Q: What does harmonic transition-state theory on r2SCAN+rVV10//rev-vdW-DF2 give for the dissociation of AlH(hfac)* into AlH* and hfac* on Ru(0001) (hfac: hexafluoroacetylacetonate) (remark: the same calculation in rev-vdW-DF2 missed its lab check on barriers)?
A: The log10(k_1/s⁻¹), forward step, T = 200 °C is -2.0, the log10(k_1/s⁻¹), forward step, T = 300 °C is 0.7, the log10(k_1/s⁻¹), forward step, T = 400 °C is 2.6 and the log10 k_b (s⁻¹ per site, unit coverages) at 300 °C is 10.0.

Q: What does r2SCAN+rVV10 give for the fluorinated MgO(111) surface (13.1 bridging F/nm²) after substitution of 2.2 O/nm² with 2 F per O (simulation cell with a 0.92 nm² cross-section parallel to the surface) (remark: a rebuilt layer, which a real surface needn't reach)?
A: The number of severed backbonds in the slab cell is 5.

Q: What does rev-vdW-DF2 give for cyclo[CCHCHCHCHCH] adsorbed on N/Ti-terminated TiN(100) (remark: this method missed its lab check)?
A: The formation energy relative to CH4(g) and H2(g) is 6.62 eV.

Task: estimate the hybrid DFT (HSE06) result for cadmium incorporated on the carbon sublattice in 4H-SiC (site 2b, first coordination shell 4 × Si, average site–Si distance 1.88 Å) (remark: the host's gap may be too narrow).
Answer: (+/0) charge transition level above the VBM 1.85 eV, (+/0) charge transition level below the CBM 1.29 eV, (0/-) charge transition level above the VBM 2.60 eV and (0/-) charge transition level below the CBM 0.54 eV

Q: What does PBE0-D3(BJ)//ωB97X-D3(BJ) give for F-atom loss on electron ionization of gaseous ScFCl2 (products: ScCl2⁺ + F + 2 e⁻) (remark: not checked against measurements)?
A: The thermodynamic threshold energy at 0 K is 13.70 eV.

Q: What does BEEF-vdW on rev-vdW-DF2 geometries give for an ordered monolayer of the carboxylic acid C5H10O2 (R-COOH → RCOO* + ½ H2, R = butyl) on pristine (0001) facet of Co (coverage 4.76 molecules nm⁻², 1 per surface cell) (remark: not checked against measurements)?
A: The average reaction energy per adsorbate (uncoated surface and gas as reference, negative = favourable) is -1.00 eV and the work function Φ of the uncoated substrate is 5.14 eV.

Task: estimate the vdW-DF2 result for SiMe3(OH) adsorbed on bare Mo(110) (non-dissociative adsorption, θ = 0.89 nm⁻²).
Answer: length of the shortest adsorbate-to-surface O-Mo bond 2.35 Å

Q: What does PBEsol on rescaled r2SCAN geometries give for a free-standing 0.48 nm diameter [001] nanowire of Ni2Si (Pnma) (12 atoms per repeat, as Ni8Si4) (remark: functionals differ widely on its moments; its moments gain little, and may vanish with more k-points)?
A: The DOS at E_F is 0.652 states/(eV atom).

Q: What does r2SCAN with half a core hole give for an O atom (neighbours In at 2.05 Å (which has 5 O), Zn at 2.06 Å (4 O), Zn at 2.06 Å (4 O), Zn at 2.09 Å (4 O)) in InGaZnO4 in a low-density amorphous state at 5.24 g/cm³ (sample 4, generated by quenching, no defect introduced, smeared by 1 eV, energy axis anchored to the peak position measured for ZnO) (remark: such values missed their lab check; a learned potential made the glass)?
A: The O K-edge onset energy (σ = 0.25 Mb) is 531.17 eV, the absorption-weighted mean photon energy ⟨E⟩ at the O K edge from 528 to 548 eV is 538.41 eV, the 1st peak energy in O K-XANES (of 2 peaks) is 536.8 eV and the hν at the 2nd of 2 O K-edge absorption maxima is 547.0 eV.

Task: estimate the PBEsol on HSE06 geometries result for interstitial H next to interstitial O in β-Si3N4 (P63/m) (charge 0, spin 1/2, about C1 symmetry, nucleus: Si with 4 N at 1.72 to 1.76 Å, 2.82 Å from the atom with the most spin) (remark: this charge is never the stable one).
Answer: ∫(ρ↑ − ρ↓) dV over the atom's Voronoi cell 0.003 electrons

Task: estimate the DFT (r2SCAN) result for a Zn atom (neighbours O at 2.00, 2.00, 2.02, 2.05 and 2.44 Å; nearest metal Zn at 2.90 Å; 2.25 Å from the defect) at an O vacancy (charge +2; the missing O was bonded to 2 In and 2 Zn; nearest metals Zn at 2.3 Å, In at 2.4 Å, Zn at 2.5 Å, In at 2.6 Å and Zn at 3.0 Å) in a-In–Ga–Zn–O with cation ratio In:Ga:Zn = 5:1:6 (remark: such values missed their lab check; a learned potential made the glass; the sign means little, as η is near 1).
Answer: ⁶⁷Zn NMR quadrupolar coupling parameter C_Q -16.6 MHz and electric field gradient asymmetry parameter 0.91

Task: estimate the DFT (r2SCAN) result for the fcc Ir(111) / 3 atomic planes of Ta-terminated rock-salt TaN(111) / fcc Ir(111) junction (listed from the bottom up, matched at 4:3:4 surface cells, strained by up to 0.7%, each crystal's close-packed rows turned from the last one's by 30° then 30°, the two leads aligned) (remark: an idealized interface).
Answer: interplanar separation across the lower Ir/TaN interface 2.21 Å, shortest Ir–N interatomic distance at the lower Ir/TaN interface 3.58 Å and shortest Ir–Ta interatomic distance at the lower Ir/TaN interface 2.47 Å

Q: What does r2SCAN on HSE06 geometries give for arsenic incorporated on the oxygen sublattice in beta-Ga2O3 (C2/m, no. 12) (charge 0, spin 1/2, on the O site with 3 Ga at a mean 1.91 Å, about Cs symmetry, nucleus: O with 3 Ga at 1.84 to 1.96 Å, 3.2 Å from the atom with the most spin, mean of 2 alike) (remark: this charge is never the stable one; in a test radical the isotropic part was over 25% off the all-electron value)?
A: The Fermi contact hyperfine coupling a_iso of ¹⁷O is -22.4 MHz and the anisotropic ¹⁷O hyperfine coupling constant b (A∥ = a + 2b) is -4.53 MHz.

Q: What does TASK on r2SCAN+rVV10 geometries give for a wurtzite-type Al0.67Sc0.33N(0001) capacitor with Al-terminated RuAl(001) electrodes at zero bias (8-cation-layer monodomain film, minority cations ordered in zigzag chains, sharp interfaces, CsCl-structure RuAl electrodes strained to the film lattice) (remark: the same calculation in HSE06 missed its lab check; the electrode is strained by up to 5.5%)?
A: The n-type Schottky barrier with polarisation pointing away from the interface is 1.07 eV, the electron barrier height for polarization directed toward the interface is 1.12 eV, the hole barrier Φ_h at the interface with negative bound polarization charge is 2.88 eV and the Schottky barrier for holes Φ_Bp (P toward the contact) is 2.83 eV.

Task: estimate the DFT (r2SCAN) result for InGaZnO4 in the R3m structure with 11.1% Nb occupancy of the Zn positions (dopant density 1.4×10²¹ cm⁻³) (crystalline, separate Ga and Zn layers, periodic dopants (q = 0), undoped r2SCAN cell, w/o SOC) (remark: the same calculation in HSE06 missed its lab check).
Answer: calculated Δ(E_C − E_V) on doping for the host-like band edges 0.192 eV

Task: estimate the DFT-PBEsol result for interstitial O at the asymmetric 31° grain boundary (-5 -3 4)/(-3 2 1) in θ-CuAl2 (site ranked 1 of 88 from the most stable by a learned potential, 0.91 solute atoms per nm²) (remark: not checked against measurements).
Answer: segregation energy ΔE_seg from the energetically preferred site in bulk CuAl2 (negative = attractive) -0.23 eV

Q: What does transition-state theory on rev-vdW-DF2//r2SCAN+rVV10 give for H2 adsorbed on methylated amorphous SiO2 model of SiOCH (2.8 × 10¹⁴ Si-CH3/cm², 1.4 × 10¹⁴ OH/cm²) following chemisorption by O-H* + MoOCl4 → O-MoOCl3* + HCl (cell footprint 1.45 nm²) (remark: not checked against measurements; one patch of a glass that a learned potential made; the reference surface relaxed to a lower form; the slab may have a lower form)?
A: The log10 of the rate coefficient for molecular desorption in s⁻¹ at 150 °C is 12.5, the log10 of the rate coefficient for molecular desorption in s⁻¹ at 250 °C is 12.5, the log10 of the rate coefficient for molecular desorption in s⁻¹ at 350 °C is 12.5 and the log10 of the rate coefficient for molecular desorption in s⁻¹ at 450 °C is 12.4.

Task: estimate the HSE06-D3(BJ)//r2SCAN+rVV10 with a ωB97M-V cluster correction result for the reaction Ge2H6(g) → GeH3* + GeH3* (dissociative adsorption) at the two atoms of one dimer (bare Ge and bare Ge) on otherwise H-terminated Ge(001)-(2×1) (cell cross-section 2.56 nm² parallel to the surface) (remark: r2SCAN+rVV10 missed its lab check on barriers).
Answer: activation barrier relative to the adsorbed state 1.17 eV, E_TS − E(separated reactants) 0.50 eV and energetic span of the reaction path (largest rise from any state to a later one) 1.17 eV

Task: estimate the transition-state theory on r2SCAN+rVV10 (no better than guessing on published processes) result for the initial uptake of Mo(CO)6 with no inhibitor on bare Mo(110) versus amorphous SiO2 with 4.1 Si-CH3 per nm² (at 10 Pa precursor) (remark: this method missed its lab check on sticking probabilities; first steps on ideal surfaces, not a film's selectivity; one patch of a glass that a learned potential made; the slab may have a lower form; this approach missed its lab check on selectivity; uptake on Mo(110) may be too high).
Answer: log10 of the uptake rate on Mo(110) over that on methylated SiO2 (150 °C) 13.8, log10 of the uptake rate on Mo(110) over that on methylated SiO2 (250 °C) 11.8 and log10 of the uptake rate on Mo(110) over that on methylated SiO2 (350 °C) 10.4

Q: What does DD-RSH-CAM give for Zn on Al's site in wurtzite AlN (P63mc) (remark: a lower state may be missing; this method missed its lab check on levels)?
A: The full width at half maximum of the emission band at room temperature for electron capture at charge 0 is 0.62 eV.

Q: What does r2SCAN-D4//ωB97X-D3(BJ) give for gaseous SOI2 (name: diiodooxosulfur) (remark: not checked against measurements)?
A: The vertical IP is 9.40 eV, the adiabatic ionization energy (rearranged cation) is 9.14 eV, the vertical first electron affinity is 1.69 eV and the adiabatic electron affinity (AEA) is 2.99 eV.

Task: estimate the DFT (r2SCAN) result for an In atom (with a share of the trapped electrons; neighbours O at 2.11, 2.17, 2.19, 2.24 and 2.27 Å; nearest metal In at 2.75 Å; 6.0 Å from the defect) at an O vacancy holding one H (charge -1; as H on metal; the missing O was bonded to 4 Ga; nearest metals Ga at 1.7 Å, Ga at 2.0 Å, Ga at 2.2 Å, Ga at 2.2 Å and Ga at 3.3 Å) in amorphous InGaO_x (In/Ga = 1/2) (remark: such values missed their lab check, which had only other elements; a learned potential made the glass; it may ionize in a larger cell; metals trap two of the electrons, and in HSE06 such forms are almost never as stable as charge +1).
Answer: ¹¹⁵In NMR quadrupolar coupling parameter C_Q 175 MHz and electric field gradient asymmetry parameter 0.20

Task: estimate the DFT (r2SCAN) result for cobalt incorporated on the aluminum sublattice in zinc-blende AlAs (ground-state configuration in each charge state) (remark: not checked against measurements).
Answer: defect relaxation volume for q = 0 -4.7 Å^3, slope of the defect formation energy versus biaxial strain in the (001) plane (tensile positive) for charge state 0 23 meV/%, minimum ∂E_form/∂ε over orientations, uniaxial tension along [110] with lateral relaxation, charge state 0 11 meV/% and strain derivative of the defect formation energy for uniaxial stress along [110] (tensile strain positive), charge state 0, maximum over defect orientations 11 meV/%

Task: estimate the rev-vdW-DF2 result for the dissociation of adsorbed WOF into adsorbed WF and O on W(110) (remark: this method missed its lab check).
Answer: forward activation barrier from the adsorbed reactant 0.86 eV

Task: estimate the r2SCAN+rVV10//rev-vdW-DF2 result for the reaction Ru(EtCp)* → Ru* + (EtCp)* on Al-terminated RuAl(100) (remark: the same calculation in rev-vdW-DF2 missed its lab check; no saddle, and the path may rise further).
Answer: E_max(proposed path) − E(adsorbed reactant) 1.92 eV

Q: What does B3LYP-D4/C-PCM give for the oxidation of the Si–Si bond in the silicon cluster model SiH2F-SiH3 by HO2⁻ in aqueous solution (3 extra explicit H2O, [etchant] = 1 M, multistep oxidation pathway) (remark: this method missed its lab check)?
A: The Gibbs free energy increase at 25 °C between the two points that define the ωB97M-V barrier is 23.0 kJ/mol.

Q: What does rev-vdW-DF2 give for CoCl(ads) on (Co,Si)-terminated CoSi(100) (Si precoverage = 15.4 atoms/nm²) (1.17 nm² of surface per periodic cell) (remark: this method missed its lab check on clean surfaces)?
A: The formation energy referenced to solid Co and gas-phase HCl and H2 is -1.34 eV and the change in adsorbate binding energy from the clean surface (positive = weakened, negative = strengthened) is -0.51 eV.

Q: What does ωB97X-D3(BJ) give for gaseous IrCp(C2H4)2 (name: (cyclopentadienyl)bis(ethylene)iridium)?
A: The Hirshfeld charge q(Ir) is 0.20 e, the Hirshfeld charge of the cyclopentadienyl ligand is 0.03 e, the least positive Hirshfeld charge on one ethylene ligand is -0.12 e and the most positive Hirshfeld charge on one ethylene ligand is -0.11 e.

Q: What does hybrid DFT (HSE06) give for bismuth incorporated on the indium sublattice in bixbyite In2O3 (6-fold O-coordinated In site, mean distance 2.19 Å, total magnetic moment 0 μB for q = +2 and 1 μB for q = +1, metastable configuration for q = +2) (remark: the host also self-traps holes; from an extrapolated curve; such barriers missed their lab check, and real ones can be far lower)?
A: The Marcus hole-capture barrier, q = +1 is 0.16 eV.

Q: What does r2SCAN-D4//ωB97X-D3(BJ) give for the ligand redistribution Co(CH2CHCH2)(CO)3(g) + SiH2Cl2(g) → CoCl(CO)3(g) + SiH2ClCH2CHCH2(g) (remark: not checked against measurements)?
A: The reaction enthalpy ΔH_r (298 K) is 81.9 kJ/mol.

Task: estimate the HSE06+rVV10 on r2SCAN+rVV10 geometries result for isolated Mg atom on defective free-standing ML 1T-SnS2 (one V_S, upper S sublayer) (remark: not checked against measurements; a trap on the path costs more to leave; from below, a trap on the path costs more to leave).
Answer: through-sheet diffusion barrier from above, starting at the landing site 0.78 eV and ΔE‡ for upward passage through the sheet, relative to the landing site on the lower face 1.36 eV

Q: What does PBE0-D3(BJ) on r2SCAN+rVV10 geometries give for the reaction Si-Si + HF → Si-F + H-Si of one molecule with one Si-Si bond in hydrogenated a-Si containing 10 atomic percent hydrogen (represented by H12Si108) (for cleavage of one 2.45 Å bond selected for a low saddle-point energy, between the attacked Si (bonded to 4 Si) and the leaving Si (bonded to 4 Si, at 102°, 114° and 118° to the bond)) (remark: barely checked against measurements; a learned potential made the glass; other bonds change too; some cells of the glass have a lower form; probably about 0.2 eV too low, to judge by coupled cluster on molecules; the highest of 4 saddles; a higher saddle may lie on the way)?
A: The E(TS) − E(free molecule) − E(empty glass) is 0.76 eV.